Simulation summary

r²SCAN run on Ga2S3 (space group Imm2) (remark: signs depend on the cell's orientation) finished: electro-optic tensor element r51 = 3.89 pm/V, electro-optic tensor element r23 = -2.99 pm/V, electro-optic tensor element r42 = -2.93 pm/V, electro-optic tensor element r13 = 1.95 pm/V, electro-optic tensor element r33 = 0.10 pm/V
r²SCAN run on lanthanum sulfate (space group R-3c) finished: c_v at 298 K = 0.495 J/(g K)
r2SCAN with spin–orbit coupling run on SrZrTeO6 (space group P-31c), holes finished: Seebeck coefficient at 300 K and a carrier concentration of 1e+18 cm⁻³ = 721 μV K⁻¹, Seebeck coefficient at 300 K and a carrier concentration of 1e+19 cm⁻³ = 523 μV K⁻¹, Seebeck coefficient at 300 K and a carrier concentration of 1e+20 cm⁻³ = 326 μV K⁻¹, Seebeck coefficient at 300 K and a carrier concentration of 1e+21 cm⁻³ = 144 μV K⁻¹
r2SCAN+U run on calcium manganese oxide (Ca6MnO8) (space group Fm-3m) (remark: without LO-TO splitting) finished: ω_max(Γ) = 525 1/cm